DFT results

When a (11-20) slab of tantalum monosulfide (TaS) [P-6m2] (6.5 Å film) is calculated with PET-OMAD-S (machine-learned potential), the surface energy σ is 1.24 J m⁻².
When the (100) surface of Hg2MgSeTe2 [I-4m2] (4.6 Å film) is calculated with PBEsol+D3(BJ), the computed E_gap is 1.22 eV.
We ran TPSS on HfZr2TiSi4 [Pm] (remark: doubtful: it includes the strain energy of another functional's geometry) and found that its formation energy is -0.91 eV atom⁻¹.
When a neutral vacant Li site in lithium metaaluminate (LiAlO2) [P41212] (32-atom cell) is calculated with r2SCAN, the total spin moment per cell is 1 μ_B and the maximum local spin moment is 0.169 μ_B.
We ran PBE on a neutral vacant O site (next to 1 Ge and 2 Sn) in SnGeO4 [Pnc2] (24-atom cell) and found that its mean outward displacement of first-shell atoms from the defect site is -0.057 Å and its max. displacement of host atoms is 0.386 Å.
When the (100) surface of RuNiSi2 [P21] (9.1 Å film) is calculated with r2SCAN, the work function is 4.47 eV.
We ran PBE+D3(BJ) on WMoS3Te [P3m1] and found that its unit-cell edge length a is 3.230 Å and its lattice parameter c is 12.52 Å.
We ran RPBE on Pd2Au3Cu2Si3 [P2/m] and found that its formation energy is -0.08 eV atom⁻¹.
When a neutral Zn vacancy (next to 4 S) in Cd2Zn3S4Se [R3m] (40-atom cell) is calculated with PBE+D3 (remark: doubtful: the moment doesn't fit the electron count, so bands are partly filled on this k-mesh), the computed widest DOS gap near the Fermi level E_F is 1.213 eV and the computed gap between the highest occupied and lowest unoccupied levels is 0.000 eV.
When a two-dimensional structure of Hf3Se5Te [R3] (1 layer) is calculated with LDA (remark: doubtful: the gap is so narrow that the bands may be inverted), the hole effective mass (harmonic mean over directions) is 0.155 m₀.
We ran PBEsol on SnGeSi10 [P1] and found that its volume is 21.3 Å³/atom.
We ran LDA on In5AlN6 [P2/m] and found that its computed E_gap is 0.26 eV.